Simulation summary

Crystal, System, Method, Remark, Result
V_O near the interfaces of a HfO₂/SiO₂ bilayer on Si(110), "Si(110)/a-SiO₂ interface 1, upper Si face, 1.9 Å inside the SiO₂, site with 2 nearest-neighbor Si", HISS, one site in one model; a nearby site is lower; a lower state of another sort isn't counted; the defect moves or rebonds away from this site; not converged with the cell's size; the same calculation in HSE06 missed its lab check, "Hubbard U of the defect level, U_eff, with q = +1 as the middle charge state -1.29 eV"
O vacancy near the interface of SiO₂ on the polar faces of Al₀.₂₅Ga₀.₇₅N, "5.6 Å on the a-SiO₂ side of interface 1, Al₀.₂₅Ga₀.₇₅N(0001) metal face, site bonded to 2 Si atoms", r²SCAN, one site in one model; not converged with the cell's size; the same calculation in HSE06 missed its lab check, "Hubbard U of the defect level, U_eff, with q = +1 as the middle charge state 0.14 eV"
V_Si near the nitrided SiO₂/4H-SiC interface on the polar faces, "5.8 Å into the 4H-SiC from interface 1, the Si face, (0001), of 4H-SiC against nitrided SiO2, at a site bonded to 4 C", HSE, one site in one model; this method missed its lab check, "Hubbard U of the defect level, U_eff, with q = -2 as the middle charge state 1.15 eV"
N_O defect near the Al₂O₃-on-Al₀.₂₅Ga₀.₇₅N(0001) interface, "depth 1.0 Å in the amorphous Al₂O₃ from interface 1 (Ga-polar (0001) Al₀.₂₅Ga₀.₇₅N/a-Al₂O₃), site with 2 Al and 1 Ga neighbours", HSE, one site in one model; not converged with the cell's size; this method missed its lab check, "Hubbard U of the defect level, U_eff, with q = 0 as the middle charge state 1.52 eV"
interstitial O in amorphous In-Zn oxide (In:Zn = 5:1), "at a site where it rests at charge 0 as a peroxide ion, with O bonded to In at 2.19 Å, In at 2.20 Å, In at 2.64 Å, and O bonded to In at 2.13 Å, In at 2.29 Å", HSE, "a learned potential made the glass; not checked against measurements, and a related check on crystals missed; a single hole may be bound too weakly; one site in one model; includes a lasting rearrangement of the glass; a lower form of another sort isn't counted", effective two-electron correlation energy (U_eff) -0.86 eV
an O vacancy near the interface of amorphous HfO2 on amorphous Al2O3, "3.0 Å into the amorphous Al2O3 from interface 1, at a site bonded to 3 Al", TASK, one site in one model; not converged with the cell's size; a lower structure may be missing; the same calculation in HSE06 missed its lab check, "Hubbard U of the defect level, U_eff, with q = +1 as the middle charge state -0.92 eV"
interstitial O near the interface of amorphous Al2O3 on amorphous In3GaZn2O8, "2.9 Å into the amorphous Al2O3 from interface 2, bonded to 2 Al + 1 In at charge +2, bonded to 2 Al + 1 Zn at charge -2", TASK, one site in one model; the defect moves or rebonds away from this site; its depth differs with its charge; the same calculation in HSE06 missed its lab check, "Hubbard U of the defect level, U_eff, with q = 0 as the middle charge state 0.96 eV"